Calculated properties

marcasite-type iron diselenide (space group #58)
functional: LDA
θ_D from the mean sound velocity: 498.8 K
experiment: Debye temperature = 366 K (calorimetric, near 0 K, from T^3 law)

ordered Sn0.3Ge0.3Si0.4 (space group #44)
functional: MACE-MPA-0 (machine-learned potential)
θ_D from the mean sound velocity: 255.0 K

ordered CdTe0.5S0.5 (space group #123)
functional: PBEsol
θ_D from the mean sound velocity: 252.2 K

2H-SiC (space group P63mc), started as wurtzite
functional: PBEsol
θ_D from the mean sound velocity: 1136 K
experiment: SiC (3C, F-43m): Debye temperature = 1200 K

Sn5Ge7 (space group #5)
functional: MACE-MPA-0 (machine-learned potential)
θ_D from the mean sound velocity: 186.4 K

Al2O3 (space group R-3)
functional: rigid-ion Morse (force field)
θ_D from the mean sound velocity: 890.7 K
experiment: Al2O3 (phase not stated): Debye temperature = 1040 K (single crystal)

AlAuS2 (space group #194)
functional: PBEsol+D3
θ_D from the mean sound velocity: 227.0 K

Ag2ZnSnS4 (space group I-42m)
functional: PBEsol
θ_D from the mean sound velocity: 233.7 K